Computed values

According to r²SCAN, a C interstitial neighboring Sb on a lattice site in diamond cubic silicon (charge -1, Cs symmetry, local vibrational mode: the 3rd highest of 3, mostly of atoms other than the defect's C) has a squared amplitude of the normalised mass-weighted eigenvector on a Si atom 1.79 Å from the defect C, larger of 2 such values of 0.28, a kinetic energy fraction of the mode localized on a Si neighbor at 1.77 Å from the defect C of 0.23 and a kinetic energy fraction of the mode localized on the smaller contributor of the 2 Si neighbors at 1.79 Å from the defect C of 0.17.
At the r²SCAN level, an O interstitial neighboring a C interstitial in 4H-silicon carbide (4H polytype, charge 0, C1 symmetry, local vibrational mode: the 6th highest of 6, in a phonon gap) shows a fractional contribution of the defect's oxygen atom to the kinetic energy of the mode of 0.26, a kinetic energy fraction of the mode localized on a Si neighbor at 1.72 Å from the defect C of 0.19, a kinetic energy fraction of the mode localized on a Si neighbor at 1.66 Å from the defect O of 0.07, a kinetic energy fraction of the mode localized on a C neighbor at 1.48 Å from the defect O of 0.06 and an angle between the c axis and the displacement of the defect O atom of 76 °.
At the r²SCAN level, an O interstitial neighboring an O interstitial in m-hafnium oxide (charge +2, C1 symmetry, local vibrational mode: the only one, mainly a stretch of O-O) shows a share of the mode's kinetic energy (on the defect's O with the longer distance to its nearest O) of 0.50 and a fraction of the mode's kinetic energy on one O atom 1.49 Å from the defect O atom of 0.49.
According to r²SCAN, P on In's site next to Si on In's site in zinc-blende InP (F-43m) (charge +1, Cs symmetry, local vibrational mode: the 9th highest of 10 found about its light atoms, in a phonon gap) (remark: the defect has a further local mode, which wasn't calculated; further local modes may be missing) has a fractional contribution of the defect's silicon atom to the kinetic energy of the mode of 0.21, a kinetic energy fraction of the mode localized on a P neighbor at 2.33 Å from the defect Si of 0.16, a kinetic energy fraction of the mode localized on a P neighbor at 2.29 Å from the defect Si of 0.10, a fractional contribution of the defect's phosphorus atom to the kinetic energy of the mode of 0.07, a fractional contribution of a nearby indium atom to the kinetic energy of the mode (greater of 2 such contributions) of 0.06 and a kinetic energy fraction of the mode localized on a P neighbor at 2.21 Å from the defect Si of 0.05.
At the r²SCAN level, B on Ga's site next to F on N's site in wurtzite GaN (P63mc) (charge 0, C3v symmetry, local vibrational mode: the highest of 5) shows a fractional contribution of the defect's boron atom to the kinetic energy of the mode of 0.79, a fractional contribution of the defect's fluorine atom to the kinetic energy of the mode of 0.09, a KE(N)/KE(mode) for N at 1.61 Å from defect B (higher ratio of 2 such atoms) of 0.03, a proportion of the vibrational mode's kinetic energy carried by an N neighbour 1.61 Å away from the B of the defect (lesser share of 2 such neighbours) of 0.03, a fractional contribution to the kinetic energy of the mode from one nitrogen atom located 1.62 Å from the defect boron of 0.03 and an angle between the c axis and the displacement of the defect B atom of 1 °.
According to r²SCAN, a H interstitial neighboring Al incorporated on the Si sublattice in alpha-quartz silica (P3$_2$21, no. 154) (charge 0, C1 symmetry, local vibrational mode: the only one, mainly a stretch of O-H) has a fractional contribution of the defect's hydrogen atom to the kinetic energy of the mode of 0.94, a fractional contribution to the kinetic energy of the mode from one oxygen atom located 0.98 Å from the defect hydrogen of 0.06 and an angle between the c axis and the displacement of the defect H atom of 82 °.
At the r²SCAN level, N incorporated on the O sublattice neighboring Al incorporated on the Zn sublattice in wurtzite zinc oxide (P6$_3$mc, no. 186) (charge 0, Cs symmetry, local vibrational mode: the 5th highest of 9) (remark: may lie within the host's longitudinal optical band) shows a fractional contribution of the defect's nitrogen atom to the kinetic energy of the mode of 0.77, a KE(O)/KE(mode) for O at 1.81 Å from defect Al (higher ratio of 2 such atoms) of 0.03, a squared amplitude of the normalised mass-weighted eigenvector on a Zn atom 1.94 Å from the defect N, larger of 2 such values of 0.03, a kinetic energy fraction of the mode localized on the smaller contributor of the 2 Zn neighbors at 1.94 Å from the defect N of 0.03, a proportion of the vibrational mode's kinetic energy carried by an O neighbour 1.81 Å away from the Al of the defect (lesser share of 2 such neighbours) of 0.02 and an angle between the c axis and the displacement of the defect N atom of 89 °.
At the r²SCAN level, B on Si's site next to C on N's site in beta-Si3N4 (P63/m) (charge +1, C1 symmetry, local vibrational mode: the 3rd highest of 3, in a phonon gap) shows a fractional contribution of the defect's carbon atom to the kinetic energy of the mode of 0.57, a fractional contribution to the kinetic energy of the mode from one nitrogen atom located 1.56 Å from the defect carbon of 0.20, a kinetic energy fraction of the mode localized on a Si neighbor at 1.89 Å from the defect C of 0.05, a kinetic energy fraction of the mode localized on a Si neighbor at 1.88 Å from the defect C of 0.03 and an angle between the c axis and the displacement of the defect C atom of 25 °.
At the r²SCAN level, an O interstitial neighboring a H interstitial in ordered Hf$_{0.5}$Zr$_{0.5}$O$_2$ (Pc, no. 7) (polar orthorhombic phase, Hf and Zr in alternate (001) planes, charge +1, at a 3-fold site of O, C1 symmetry, local vibrational mode: the 4th highest of 4, a bend or wag of H across its bond to O) (remark: may lie within the host's longitudinal optical band) shows a fractional contribution of the defect's hydrogen atom to the kinetic energy of the mode of 0.82 and a fractional contribution to the kinetic energy of the mode from one oxygen atom located 0.97 Å from the defect hydrogen of 0.03.
According to r²SCAN, a H interstitial neighboring P incorporated on the Si sublattice in zinc blende Si$_{0.5}$Ge$_{0.5}$ (an ordered alloy, charge 0, C3v symmetry, local vibrational mode: the 2nd highest of 2, a bend or wag of H across its bond to P, 2-fold degenerate) (remark: may depend on the cell's size and k-points) has a fractional contribution of the defect's hydrogen atom to the kinetic energy of the mode of 0.98.
At the r²SCAN level, Hf incorporated on the Al sublattice neighboring C incorporated on the O sublattice in alpha-alumina (charge -1, C1 symmetry, local vibrational mode: the highest of 2) shows a fractional contribution of the defect's carbon atom to the kinetic energy of the mode of 0.85, a fractional contribution to the kinetic energy of the mode from one aluminum atom located 1.85 Å from the defect carbon of 0.06 and an angle between the c axis and the displacement of the defect C atom of 44 °.
According to r²SCAN, Si on a lattice site neighboring N on a lattice site in diamond-cubic germanium (Fd-3m, no. 227) (at the measured lattice, charge 0, Cs symmetry, local vibrational mode: the 5th highest of 5) has a kinetic energy fraction of the mode localized on a Ge neighbor at 2.42 Å from the defect Si of 0.02 and a displacement angle θ relative to ⟨111⟩ (defect Si) of 21 °.
According to r²SCAN, an O monovacancy neighboring Al incorporated on the Ga sublattice in IGZO (InGaZnO$_4$) (P2/m, no. 10) (Ga and Zn ordered in rows, charge +2, C1 symmetry, local vibrational mode: the 4th highest of 4, mostly of atoms other than the defect's Al) (remark: the structure may be metastable in r2SCAN; may lie within the host's longitudinal optical band) has a mode kinetic energy fraction on the top contributor of 3 nearby O atoms of 0.43, a fractional contribution to the kinetic energy of the mode from one oxygen atom located 1.81 Å from the defect aluminum of 0.23, a fraction of the mode's kinetic energy on a nearby O atom (2nd largest contribution among 3 such atoms) of 0.10, a modal KE fraction (nearby O, 3rd highest value of 3) of 0.08, a fractional contribution of the defect's aluminum atom to the kinetic energy of the mode of 0.05 and a fractional contribution to the kinetic energy of the mode from one oxygen atom located 1.76 Å from the defect aluminum of 0.02.
According to r²SCAN, an Al interstitial in wurtzite aluminum nitride (P6$_3$mc, no. 186) (charge +1, Cs symmetry, local vibrational mode: the only one, mostly of atoms other than the defect's Al) (remark: may lie within the host's longitudinal optical band) has a fractional contribution to the kinetic energy of the mode from one nitrogen atom located 1.82 Å from the defect aluminum of 0.51 and a fractional contribution of the defect's aluminum atom to the kinetic energy of the mode of 0.07.
At the r²SCAN level, a H interstitial neighboring N incorporated on the As sublattice in zinc blende gallium arsenide (charge +1, C3v symmetry, local vibrational mode: the 4th highest of 4) shows a fractional contribution of the defect's nitrogen atom to the kinetic energy of the mode of 0.81, a fractional contribution of the defect's hydrogen atom to the kinetic energy of the mode of 0.06, a squared amplitude of the normalised mass-weighted eigenvector on a Ga atom 2.07 Å from the defect N, larger of 2 such values of 0.04, a kinetic energy fraction of the mode localized on the smaller contributor of the 2 Ga neighbors at 2.07 Å from the defect N of 0.04, a kinetic energy fraction of the mode localized on a Ga neighbor at 2.08 Å from the defect N of 0.04 and a displacement angle θ relative to ⟨111⟩ (defect N) of 0 °.
According to r²SCAN, a H interstitial neighboring a H interstitial in hafnium silicate (HfSiO$_4$) (I4$_1$/amd, no. 141) (charge 0, C2 symmetry, local vibrational mode: the 2nd highest of 2, mainly a rattling of the whole H2 molecule) has a fraction of the mode's kinetic energy on the other of the two defect H atoms of 0.47, a mode kinetic energy fraction on one of the two defect H atoms of 0.46 and a vibration angle from the c-axis for the other defect H atom of 85 °.
According to r²SCAN, a H interstitial neighboring Sn incorporated on the Ga sublattice in beta-gallium oxide (C2/m, no. 12) (charge 0, at a 6-fold site of Ga, Cs symmetry, local vibrational mode: the highest of 3, an asymmetric Ga-H-Ga stretch) has a fractional contribution of the defect's hydrogen atom to the kinetic energy of the mode of 0.97.